Simulation summary

Calculations on tetragonal La2YRh4Ga3 (space group P-4m2, No. 115) with r2SCAN yield a reflectance (λ = 450 nm) of 50 %, a reflectance (λ = 550 nm) of 53 %, a reflectance (λ = 633 nm) of 50 % and a reflectance (λ = 650 nm) of 48 %.
With r2SCAN, we obtain for Ca2Pt4Zn3Ge (space group P-4m2) a reflectance (λ = 450 nm) of 55 %, a reflectance (λ = 550 nm) of 61 %, a reflectance (λ = 633 nm) of 63 % and a reflectance (λ = 650 nm) of 65 %.
With r2SCAN, we obtain for tetragonal YCu8Al4 (space group I4/mmm, No. 139) a reflectance (λ = 450 nm) of 49 %, a reflectance (λ = 550 nm) of 57 %, a reflectance (λ = 633 nm) of 66 % and a reflectance (λ = 650 nm) of 68 %.
Calculations on cubic Cr3GaC (space group Pm-3m, No. 221) with r2SCAN yield a reflectance (λ = 450 nm) of 49 %, a reflectance (λ = 550 nm) of 51 %, a reflectance (λ = 633 nm) of 50 % and a reflectance (λ = 650 nm) of 51 %.
With r2SCAN, we obtain for SrCaZn3 (space group Cmcm) a reflectance (λ = 450 nm) of 66 %, a reflectance (λ = 550 nm) of 70 %, a reflectance (λ = 633 nm) of 72 % and a reflectance (λ = 650 nm) of 73 %.
With r2SCAN, we obtain for AgAl8 (space group I4/mmm) a reflectance (λ = 450 nm) of 86 %, a reflectance (λ = 550 nm) of 84 %, a reflectance (λ = 633 nm) of 83 % and a reflectance (λ = 650 nm) of 83 %.
With r2SCAN, we obtain for YMgGa4 (space group Immm) a reflectance (λ = 450 nm) of 63 %, a reflectance (λ = 550 nm) of 63 %, a reflectance (λ = 633 nm) of 63 % and a reflectance (λ = 650 nm) of 62 %.
Calculations on cubic Tb4CoCd (space group F-43m, No. 216) with r2SCAN yield a reflectance (λ = 450 nm) of 61 %, a reflectance (λ = 550 nm) of 56 %, a reflectance (λ = 633 nm) of 52 % and a reflectance (λ = 650 nm) of 53 %.